First-principles data

[r²SCAN] a-GaZnO (Ga:Zn = 1:1), Ga atom (bonded to 4 O; 3.54 Å from the defect) at interstitial H (charge +1; as a hydroxyl; nearest metals Ga at 2.4 Å, Zn at 2.4 Å, Ga at 3.0 Å, Zn at 3.1 Å and Zn at 3.5 Å) (remark: not checked against measurements; a learned potential made the glass; without the cell's charged background, about 0.2 eV higher per unit of positive charge; with the core hole its sign may differ): initial-state chemical shift of the Ga 1s binding energy from its mean in the defect-free film = -0.05 eV, initial-state contribution to the Ga 1s binding energy shift, referenced to the same atom with no defect present = -0.11 eV
[r²SCAN] a-InGaO (In:Ga = 1:5), Ga atom (bonded to 4 O; 3.84 Å from the defect) at an O vacancy holding one H (charge -1; as H on metal; the missing O was bonded to 3 Ga; nearest metals Ga at 1.8 Å, Ga at 1.8 Å, Ga at 2.0 Å, Ga at 3.3 Å and Ga at 3.6 Å) (remark: not checked against measurements; a learned potential made the glass; metals trap two of the electrons, and in HSE06 such forms are almost never as stable as charge +1; without the cell's charged background, about 0.2 eV higher per unit of positive charge; with the core hole its sign may differ): initial-state chemical shift of the Ga 1s binding energy from its mean in the defect-free film = 0.11 eV, initial-state contribution to the Ga 1s binding energy shift, referenced to the same atom with no defect present = -0.05 eV
[r²SCAN] Ga2O3 (amorphous), Ga atom (bonded to 4 O; 3.09 Å from the defect) at an O vacancy (charge 0; the missing O was bonded to 3 Ga; nearest metals Ga at 1.6 Å, Ga at 1.8 Å, Ga at 2.1 Å, Ga at 3.1 Å and Ga at 3.3 Å) (remark: not checked against measurements; a learned potential made the glass; with the core hole its sign may differ): initial-state chemical shift of the Ga 1s binding energy from its mean in the defect-free film = 0.34 eV, initial-state contribution to the Ga 1s binding energy shift, referenced to the same atom with no defect present = 0.14 eV
[r²SCAN] a-GaZnO (Ga:Zn = 2:1), Ga atom (bonded to 4 O; 3.67 Å from the defect) at an O vacancy holding two H (charge +2; as one H on metal and a hydroxyl; the missing O was bonded to 2 Ga and 1 Zn; nearest metals Zn at 1.7 Å, Ga at 1.8 Å, Ga at 3.1 Å, Ga at 3.3 Å and Ga at 3.3 Å) (remark: not checked against measurements; a learned potential made the glass; includes a lasting rearrangement of the glass; without the cell's charged background, about 0.2 eV higher per unit of positive charge; with the core hole its sign may differ): initial-state chemical shift of the Ga 1s binding energy from its mean in the defect-free film = 0.12 eV, initial-state contribution to the Ga 1s binding energy shift, referenced to the same atom with no defect present = 0.23 eV
[r²SCAN] amorphous InGaZnO_x (In/Ga/Zn molar ratio 2/3/1), Ga atom (bonded to 4 O; 3.56 Å from the defect) at an O vacancy (charge +2; the missing O was bonded to 1 In and 2 Ga; nearest metals Ga at 1.9 Å, In at 2.0 Å, Ga at 2.2 Å, In at 2.9 Å and Ga at 3.6 Å) (remark: not checked against measurements; a learned potential made the glass; includes a lasting rearrangement of the glass; without the cell's charged background, about 0.2 eV higher per unit of positive charge; with the core hole its sign may differ): initial-state chemical shift of the Ga 1s binding energy from its mean in the defect-free film = -0.12 eV, initial-state contribution to the Ga 1s binding energy shift, referenced to the same atom with no defect present = -0.08 eV
[r²SCAN] amorphous In-Ga-Zn oxide (In:Ga:Zn = 1:3:6), Ga atom (bonded to 4 O; 2.39 Å from the defect) at an O vacancy holding one H (charge +1; as H on metal; the missing O was bonded to 2 Ga and 2 Zn; nearest metals Zn at 1.8 Å, Ga at 1.9 Å, Ga at 2.4 Å, Zn at 2.4 Å and Ga at 3.5 Å) (remark: not checked against measurements; a learned potential made the glass; without the cell's charged background, about 0.2 eV higher per unit of positive charge; with the core hole its sign may differ): initial-state chemical shift of the Ga 1s binding energy from its mean in the defect-free film = 0.38 eV, initial-state contribution to the Ga 1s binding energy shift, referenced to the same atom with no defect present = 0.36 eV
[r²SCAN] amorphous In-Ga-Zn oxide (In:Ga:Zn = 1:4:1), Ga atom (bonded to 4 O; 3.51 Å from the defect) at an O vacancy holding one H (charge -1; as H on metal; the missing O was bonded to 2 Ga and 1 Zn; nearest metals Ga at 1.3 Å, Ga at 1.7 Å, Zn at 2.1 Å, Ga at 3.0 Å and Ga at 3.5 Å) (remark: not checked against measurements; a learned potential made the glass; metals trap two of the electrons, and in HSE06 such forms are almost never as stable as charge +1; without the cell's charged background, about 0.2 eV higher per unit of positive charge; with the core hole its sign may differ): initial-state chemical shift of the Ga 1s binding energy from its mean in the defect-free film = -0.03 eV, initial-state contribution to the Ga 1s binding energy shift, referenced to the same atom with no defect present = -0.07 eV
[r²SCAN] amorphous Ga-Zn oxide (Ga:Zn = 5:1), Ga atom (bonded to 4 O; 2.89 Å from the defect) at an O vacancy (charge 0; the missing O was bonded to 2 Ga and 1 Zn; nearest metals Ga at 1.6 Å, Ga at 1.6 Å, Zn at 2.3 Å, Ga at 2.9 Å and Ga at 3.2 Å) (remark: not checked against measurements; a learned potential made the glass; with the core hole its sign may differ): initial-state chemical shift of the Ga 1s binding energy from its mean in the defect-free film = 0.34 eV, initial-state contribution to the Ga 1s binding energy shift, referenced to the same atom with no defect present = 0.08 eV
[r²SCAN] amorphous In-Ga-Zn oxide (In:Ga:Zn = 1:2:1), Ga atom (bonded to 4 O; to 5 O without the defect; 2.35 Å from the defect) at an O vacancy (charge +2; the missing O was bonded to 1 In and 2 Ga; nearest metals Ga at 2.1 Å, Ga at 2.3 Å, In at 3.2 Å, In at 3.4 Å and Ga at 3.5 Å) (remark: not checked against measurements; a learned potential made the glass; the structure isn't a minimum in HSE06; includes a lasting rearrangement of the glass; without the cell's charged background, about 0.2 eV higher per unit of positive charge; with the core hole its sign may differ): initial-state chemical shift of the Ga 1s binding energy from its mean in the defect-free film = 0.32 eV, initial-state contribution to the Ga 1s binding energy shift, referenced to the same atom with no defect present = 0.39 eV
[r²SCAN] a-InGaO (In:Ga = 2:1), Ga atom (bonded to 4 O; 3.18 Å from the defect) at interstitial H (charge -1; as H on metal; nearest metals In at 1.9 Å, In at 2.0 Å, In at 2.3 Å, Ga at 3.2 Å and In at 3.3 Å) (remark: not checked against measurements; a learned potential made the glass; usually not the lowest form at this charge; without the cell's charged background, about 0.2 eV higher per unit of positive charge; with the core hole its sign may differ): initial-state chemical shift of the Ga 1s binding energy from its mean in the defect-free film = -0.39 eV, initial-state contribution to the Ga 1s binding energy shift, referenced to the same atom with no defect present = -0.27 eV
[r²SCAN] amorphous InGaZnO_x (In/Ga/Zn molar ratio 1/3/2), Ga atom (bonded to 5 O; 2.34 Å from the defect) at interstitial H (charge +1; as a hydroxyl; nearest metals Ga at 2.3 Å, Ga at 2.4 Å, Zn at 2.5 Å, Zn at 2.9 Å and Ga at 3.1 Å) (remark: not checked against measurements; a learned potential made the glass; includes a lasting rearrangement of the glass; without the cell's charged background, about 0.2 eV higher per unit of positive charge; with the core hole its sign may differ): initial-state chemical shift of the Ga 1s binding energy from its mean in the defect-free film = -0.25 eV, initial-state contribution to the Ga 1s binding energy shift, referenced to the same atom with no defect present = -0.04 eV
[r²SCAN] amorphous In-Ga oxide (In:Ga = 1:1), Ga atom (bonded to 5 O; 3.78 Å from the defect) at an O vacancy holding one H (charge +1; as H on metal; the missing O was bonded to 2 In and 2 Ga; nearest metals Ga at 1.6 Å, In at 2.2 Å, In at 2.3 Å, Ga at 2.6 Å and Ga at 3.6 Å) (remark: not checked against measurements; a learned potential made the glass; without the cell's charged background, about 0.2 eV higher per unit of positive charge; with the core hole its sign may differ): initial-state chemical shift of the Ga 1s binding energy from its mean in the defect-free film = 0.13 eV, initial-state contribution to the Ga 1s binding energy shift, referenced to the same atom with no defect present = -0.01 eV